{"compound": "orthorhombic Hf0.5Zr0.5O2(100) on amorphous SiO2", "system": "Si atom (bonded to 3 O at 1.60 to 1.75 Å and 1 Hf at 2.96 Å; 1.3 Å from the defect's centre; 0.2 Å into the amorphous SiO2 from the interface) at an O vacancy (charge 0; 0.4 Å into the orthorhombic Hf0.5Zr0.5O2 from the interface) in a stack", "method": "PBEsol ΔSCF on HSE06 geometries", "remark": "atoms' shifts narrowly missed their lab check; one small model of the interface; the alloy is an ordered stand-in; the frozen core made Si's shifts 12% too large in test molecules", "Si 2p binding energy shift relative to the average inside the defect-free amorphous SiO2 [eV]": -1.25, "Si 2p ΔBE (initial-state part, ref. mean BE inside a-SiO2 without the defect) [eV]": -0.23, "Si 2p CLS, screening part (ref. mean line inside defect-free a-SiO2) [eV]": -1.02}